DFT results

monoclinic GaSbSe (#6) was studied in PET-OMAD-S+D3(BJ) (machine-learned potential), where its volume equals 26.7 Å³/atom.